Calculated properties

formula & space group & method & result \\
\hline
Ti8Mo2Ir & C2/m & DFT-r2SCAN & mean interband ε2 from 800 to 2500 nm 47 \\
SrInPaO5 & C2/c & r2SCAN shifted to the HSE06 gap & refractive index at long wavelengths 1.88; electronic permittivity 3.54; refractive index at 589 nm 1.92; birefringence at long wavelengths 0.016; birefringence at 589 nm 0.014; Abbe number 34 \\
CrMnB4 & Immm & DFT-r2SCAN & resistivity times mean free path along worst axis 16.4 ×10⁻¹⁶ Ω m² \\
CaAgScTe3 & C2/m & r2SCAN+rVV10 & hole mass (along b) 0.14 m_e; hole mass (at 13° from c) 0.82 m_e; hole mass (at 13° from the normal to the bc plane) 1.5 m_e \\
NaCd2Zn2As3 & R-3m & DFT-r2SCAN & distance to the next valence band 0.00 eV \\
Nb2VAlB8 & P6/mmm & DFT-r2SCAN & mean Bader charge (Nb) 1.37 e; mean Bader charge (V) 1.32 e; mean Bader charge (Al) 2.35 e; mean Bader charge (B) -0.80 e \\
DyCu4Al8 & I4/mmm & DFT-r2SCAN & reflectance (450 nm) 66 %; reflectance (550 nm) 65 %; reflectance (633 nm) 63 %; reflectance (650 nm) 63 % \\
Na2CaEuF8 & I-4m2 & DFT-HSE06 & theoretical band gap 0.57 eV \\